Formula, Symmetry, Case, Functional, Remark, Result
Cd2HgSeTe2, "P3m1, trigonal", -, Stillinger-Weber (force field), without LO-TO splitting, highest zone-center phonon 236 cm⁻¹
TaWS4, -, "2D sheet, +1.5% uniaxial strain in its plane, at right angles to a shortest lattice vector", GGA-PBEsol, -, computed band gap 0.00 eV